Simulation summary

WC predicts that InAlBN3 (P3m1) has a hole effective mass (harmonic mean over directions) of 0.535 mₑ.
vdW-DF-cx predicts that monoclinic hafnium(IV) oxide (P2_1/c) (-1.5% uniaxial strain along [010]) (remark: doubtful) has a hole effective mass (harmonic mean over directions) of 2.342 mₑ.
WC predicts that 1:2 ordered perovskite barium zinc tantalum oxide has a hole effective mass (harmonic mean over directions) of 1.229 mₑ.
r2SCAN+rVV10 predicts that PbSiP2 (R3m) (remark: doubtful) has a hole effective mass (harmonic mean over directions) of 0.459 mₑ.
LAK gives HfGeSi2O8 (I-4m2) (-3% biaxial strain in the (001) plane) a hole effective mass (harmonic mean over directions) of 1.729 mₑ.
optB86b-vdW predicts that KLaSn2O6 (P4/mmm) (remark: doubtful) has a hole effective mass (harmonic mean over directions) of 2.071 mₑ.
TASK predicts that MgZnGe2O6 (R3) has a hole effective mass (harmonic mean over directions) of 2.097 mₑ.
LDA gives Na2SO (P31m) a hole effective mass (harmonic mean over directions) of 2.683 mₑ.
BLYP+D3 predicts that Ca2BrI3 (P3m1) has a hole effective mass (harmonic mean over directions) of 0.762 mₑ.
LDA gives YAl5N6 (P3m1) (+4.5% biaxial strain in the (11-20) plane, other dimensions held) a hole effective mass (harmonic mean over directions) of 1.077 mₑ.
GGA-PBEsol gives BeZn3S4 (R3m) a hole effective mass (harmonic mean over directions) of 0.419 mₑ.
rev-vdW-DF2 gives W4Se3Te5 (P3m1) (-0.8% biaxial strain in the (0001) plane) a hole effective mass (harmonic mean over directions) of 1.920 mₑ, an E_strained − E_unstrained of 1.754 meV per atom and a direction-averaged in-plane stress σ_ip (positive for tension) of -1.464 GPa.